{"formula": "first transition state in the aqueous cleavage of the Si-H bond of SiH(NH2)2-H (a cluster model of hydrogen-rich nitride or polysilazane) by water", "case": "3 further explicit waters, in pure water, associative path; at this point: Si-O forms and H transfer", "xc": "ωB97M-V/SMD//B3LYP-D4", "Wiberg bond index of the Si–H bond to the leaving group": 0.86, "intrinsic atomic orbital (IAO) charge on the Si center [e]": 1.24, "IAO atomic charge on the departing H atom [e]": -0.21, "Wiberg bond order (WBO) of the forming silicon–oxygen bond": 0.22}
{"formula": "second transition state in the aqueous oxidation of the Si-H bond of Si(SiH3)F2-H (a cluster model of silicon) by H2O2 with HF", "case": "3 further explicit waters, etchant at 1 mol/L, its parts already together, multistep oxidation; at this point: H-O forms, Si-H breaks, O-O breaks and H transfer", "xc": "ωB97M-V/SMD//B3LYP-D4", "Wiberg bond index of the Si–H bond to the leaving group": 0.62, "intrinsic atomic orbital (IAO) charge on the Si center [e]": 1.37, "IAO atomic charge on the departing H atom [e]": -0.21}
{"formula": "the second intermediate in the aqueous cleavage of the Si-H bond of Si(SiH3)2F-H (a cluster model of silicon) by water (helped by H3PO4)", "case": "3 further explicit waters, etchant at 1 mol/L, associative path; at this point: adduct", "xc": "ωB97M-V/SMD//B3LYP-D4", "Wiberg bond index of the Si–H bond to the leaving group": 0.91, "intrinsic atomic orbital (IAO) charge on the Si center [e]": 0.74, "IAO atomic charge on the departing H atom [e]": -0.16, "Wiberg bond index of the newly formed Si–O bond": 0.34}
{"formula": "intermediate in the aqueous oxidation of the Si-H bond of SiH3-H by H2O2 with F⁻", "case": "3 further explicit waters, etchant at 1 mol/L, its parts already together, multistep oxidation; at this point: adduct", "xc": "ωB97M-V/SMD//B3LYP-D4", "Wiberg bond index of the Si–H bond to the leaving group": 0.90, "intrinsic atomic orbital (IAO) charge on the Si center [e]": 0.64, "IAO atomic charge on the departing H atom [e]": -0.19, "Wiberg bond index of the newly formed Si–O bond": 0.27}